Calculated properties

CuInSn, (101) film, about 11 Å thick ({111} on the underlying cubic axes), with Pd for the outermost In
functional: GGA-PBEsol
calculated Eg: 0.00 eV

Ir2Rh3Pt2 [P-1]
functional: HSE06 hybrid DFT
calculated Eg: 0.00 eV

(100)-oriented MnZn2N3 surface [Cmc2_1], 9.4 Å thick
functional: HSE06 hybrid DFT
remark: not the ground state; doubtful
calculated Eg: 1.16 eV

(110)-oriented CuZn8 surface [I4/mmm], 11.4 Å thick
functional: GGA-PBEsol
calculated Eg: 0.00 eV

RuIr2NiAl4 [P4mm]
functional: optB86b-vdW
calculated Eg: 0.00 eV

(100)-oriented PdFeOTe surface [P4/nmm], 5.8 Å thick
functional: HSE06 hybrid DFT
calculated Eg: 0.00 eV

Ta6Zn7 [R-3m]
functional: HISS
calculated Eg: 0.00 eV

Hf3ZrC2N2 [R3m]
functional: HLE17
calculated Eg: 0.00 eV

Ti6CoS2 [P-62m], (10-10) surface, 11.6 Å film
functional: r2SCAN meta-GGA
calculated Eg: 0.00 eV

In2Al5GaP6Sb2 [Pm]
functional: M05
calculated Eg: 1.86 eV

(0001)-oriented Ni2AgSn4 surface [R-3m], 8.8 Å thick
functional: BEEF-vdW
calculated Eg: 0.00 eV

ZrNbGa [I4/mmm]
functional: HSE12s
calculated Eg: 0.00 eV

CsLiCdTe2 [I-4m2]
functional: DD-RSH-CAM
calculated Eg: 2.90 eV

(100)-oriented MnCu2Zn6 surface [C2/m], 10.5 Å thick
functional: PBEsol+DMFT
remark: not the ground state
calculated Eg: 0.00 eV

Rh5Ge3, (100) thin film, thickness of about 14 Å, with substitution of the outermost Rh by Pd
functional: GGA-PBEsol
calculated Eg: 0.00 eV

Ba2Bi [I4/mmm], (100) surface, 5.2 Å film
functional: r2SCAN meta-GGA
calculated Eg: 0.00 eV

K4Cu2AsSb [Amm2]
functional: RS-DDH
calculated Eg: 1.91 eV

Fe2Pd4Se3S [Cm]
functional: GGA-PBEsol
calculated Eg: 0.00 eV

VTaCSe2 [P3m1], sheet, 1 layer
functional: rVV10
calculated Eg: 0.00 eV

(10-10)-oriented Pd6Ge2Sb surface [P-62m], 12.3 Å thick
functional: HSE06 hybrid DFT
calculated Eg: 0.00 eV

SrAu2SiSe4 [I222]
functional: HISS
calculated Eg: 2.08 eV

NiCuZnAl [P4mm], (110) surface, 6.1 Å film
functional: r2SCAN meta-GGA
calculated Eg: 0.00 eV

(110)-oriented RhNiAl2 surface [Fm-3m], 8.3 Å thick
functional: HSE06 hybrid DFT
calculated Eg: 0.00 eV

Zn2AlGa3Se8 [R-3m]
functional: GW (G0W0 from HSE06)
calculated Eg: 1.63 eV